According to DFT-r2SCAN, a K₄Cu₂Te₂S(101) slab in I-42m, No. 121 has a surface energy per unit area of 0.13 J/m². At the DFT-r2SCAN level, an InAl₂N₃(110) slab in Cmc2₁, No. 36 shows a surface energy per unit area of 2.05 J/m². At the DFT-r2SCAN level, a Sc₂Zr₃In₁₀Pb₅(001) slab in F222, No. 22 shows a surface energy per unit area of 0.70 J/m². According to DFT-r2SCAN, a Hf₂NbSi₂(201) slab in P4/mbm, No. 127 has a surface energy per unit area of 2.26 J/m². According to DFT-r2SCAN, an IrS₂(001) slab in P-1, No. 2 has a surface energy per unit area of 0.05 J/m². At the DFT-r2SCAN level, a CaTiN₂(001) slab in Pmmn, No. 59 shows a surface energy per unit area of 1.07 J/m². At the DFT-r2SCAN level, a Ba₄Y₂Cu₅FeO₁₄(110) slab in Cmmm, No. 65 shows a surface energy per unit area of 1.06 J/m². According to DFT-r2SCAN, the (100) surface of Sc7Al9O24 in Cm has a surface energy per unit area of 1.81 J/m².